First-principles data

Hf₃VO₈ (#12) (+3% axial strain in the [010] direction) was studied in HSE03, where its magnetic moment equals 0.08 μ_B/atom.